Within DFT-r2SCAN, a tetragonal Hf3Sn(100) slab in I4/mmm, tetragonal is found to have a workfunction of 4.01 eV.

Within DFT-r2SCAN, the (10-10) surface of Sc3InN2 in P63/mmc is found to have a workfunction of 3.24 eV.

a monoclinic Nb2VC2(131) slab in C2/c, monoclinic was studied in DFT-r2SCAN, where its workfunction equals 3.92 eV.

Within DFT-r2SCAN, a monoclinic BaSrCoN2(20-1) slab in C2/m, monoclinic is found to have a workfunction of 1.87 eV.